Fe₃(PO₄)₂(OH)₃ (Pbcn, #60) by r2SCAN+U -> shortest H–O distance 0.97 Å, shortest P–O distance 1.51 Å, shortest Fe–O distance 1.91 Å
Fr₂SnCl₄ (I4/mmm, #139) by r2SCAN+rVV10 -> shortest Sn–Cl distance 2.75 Å, shortest Fr–Cl distance 3.47 Å
Sr₂AgAs₂ (C2/m, #12) by r2SCAN+rVV10 -> shortest As–As bond length 2.49 Å, shortest Ag–As distance 2.57 Å, shortest Sr–As distance 3.10 Å
C₁₆H₁₀Fe₄O₁₂S₄ (P1̄, #2) by r2SCAN+rVV10 -> shortest H–C distance 1.09 Å, shortest C–O distance 1.14 Å, shortest Fe–C distance 1.76 Å, shortest C–S distance 1.83 Å, shortest S–S bond length 2.12 Å
Bi₂AlCrO₆ (R3, #146) by r2SCAN+U -> shortest Al–O distance 1.88 Å, shortest Cr–O distance 1.97 Å, shortest Bi–O distance 2.30 Å
Ge₂VF₈ (P1̄, #2) by r2SCAN+U+rVV10 -> shortest V–F distance 1.75 Å, shortest Ge–F distance 1.80 Å
Zr₂Pt₉Sb (P4/mmm, #123) by DFT (r2SCAN) -> shortest Pt–Pt bond length 2.82 Å, shortest Zr–Pt distance 2.82 Å, shortest Pt–Sb distance 2.85 Å
K₃Cu₃Ta₂Se₈ (C2/c, #15) by r2SCAN+rVV10 -> shortest Ta–Se distance 2.39 Å, shortest Cu–Se distance 2.42 Å, shortest K–Se distance 3.29 Å
LaAlO3 (P-1) by DFT (r2SCAN) -> shortest Al–O distance 1.73 Å, shortest La–O distance 2.34 Å
Li₃AgU₃Se₈ (R3̄m, #166) by DFT (r2SCAN) -> shortest Li–Se distance 2.81 Å, shortest U–Se distance 2.81 Å, shortest Ag–Se distance 2.90 Å
ordered Ga₀.₇₅Al₀.₂₅Se (P6₃mc, #186) by r2SCAN+rVV10 -> shortest Ga–Ga bond length 2.43 Å, shortest Al–Se distance 2.44 Å, shortest Ga–Se distance 2.46 Å
MgCo₃P₂ (C2/m, #12) by DFT (r2SCAN) -> shortest Co–P distance 2.12 Å, shortest Mg–P distance 2.70 Å
Ti₂VC₂ (Cmcm, #63) by DFT (r2SCAN) -> shortest V–C distance 2.00 Å, shortest Ti–C distance 2.11 Å
La₂EuPt₃Pb₃ (Amm2, #38) by DFT (r2SCAN) -> shortest Pt–Pb distance 2.88 Å, shortest La–Pt distance 3.12 Å, shortest Eu–Pt distance 3.22 Å
Rb₂BaHgF₈ (P2/m, #10) by DFT (r2SCAN) -> shortest Hg–F distance 2.07 Å, shortest Ba–F distance 2.61 Å, shortest Rb–F distance 2.74 Å
Ag₆ZnGa₈ (R3̄, #148) by DFT (r2SCAN) -> shortest Ag–Ga distance 2.62 Å, shortest Ag–Zn distance 2.71 Å, shortest Ga–Ga bond length 2.75 Å